At the DFT (PBEsol) level, HfWO4 [P4/mmm, tetragonal] shows a formation energy of -2.5 eV/atom. At the DFT (PBEsol) level, RhCu3 [Cmme] shows a density of states within about 0.2 eV of the Fermi level of 0.718 states/eV per atom. According to DFT (PBE), InGa2Al3N6 [Cm, monoclinic] ((010) in-plane biaxial strain of -2.4%) has a volume of 11 Å³/atom. According to DFT (PBEsol), InGaZnO4 [R3m] (+1.5% uniaxial strain along [0001]) has a mean transverse strain of -0.451 %. According to PET-MAD-S 1.6 (machine-learned potential), BaAg2TiSe4 [I222, orthorhombic] ((010) biaxial strain, ε∥ = -3%, ε⊥ = 0) has an energy relative to the unstrained cell of 14.05 meV/atom and a mean in-plane stress, positive in tension of -2.949 GPa. According to PET-OMAD-S (machine-learned potential), Ag3Cu3Sn2 [Pm, monoclinic] ((001) biaxial strain, ε∥ = -3%, ε⊥ = 0) has an energy relative to the unstrained cell of 22.68 meV/atom and a mean in-plane stress, positive in tension of -8.325 GPa. According to DFT (PBEsol), GaSb3SeTe5 [Imm2, orthorhombic] (+2% strain along [010], no Poisson relaxation) has an energy relative to the unstrained cell of 4.861 meV/atom and a uniaxial stress, positive in tension of 2.501 GPa. At the DFT (PBEsol) level, Hf2N2O [C2/m, monoclinic] shows an energy relative to the C2/c structure of -14.49 meV/atom.